First-principles data

At the HSE06 ΔSCF on r2SCAN+rVV10 geometries level, a surface Hf atom (bonded to 6 O, and to O of the adsorbate; 1.6 Å below the adsorbate-free surface's top heavy atom; one of 2 alike) beside the adsorbed product of the step O-H* + Si(OEt)4 → O-Si(OEt)3* + EtOH on hydroxylated (-111) face of monoclinic-phase HfO2 bearing 2.3 terminal and 2.3 bridging OH groups per square nanometer (coverage 0.76 per nm²) (remark: its lab check passed, but had no case like this; its calibration, in a metal, may not carry over; the product may have lower forms; less sure for a transition metal in a compound) shows a core-level Hf 4f7/2 binding energy (from the vacuum level of the adsorbate-free surface, calibrated to one measured line) of 21.51 eV. According to PBEsol ΔSCF on r2SCAN+rVV10 geometries, a Hf atom (in C9H17HfN2; bonded to 2 N and 5 C, and to O of the surface) of the adsorbed product of the step O-H* + HfCp(NMe2)3 → O-Hf(C5H5)(NMe2)2* + HNMe2 on α-cristobalite SiO2(101) with 4.9 single silanols per nm² (coverage 0.61 per nm²) (remark: its lab check passed, but had no case like this; its calibration, in a metal, may not carry over; the product may have lower forms; less sure for a transition metal in a compound) has a core-level Hf 4f7/2 binding energy (from the vacuum level of the adsorbate-free surface, calibrated to one measured line) of 21.02 eV.